Calculated properties

Hf2 N3 Ti1 [P-3m1, trigonal] by r2SCAN → net magnetic moment μ 0.00 Bohr magnetons per atom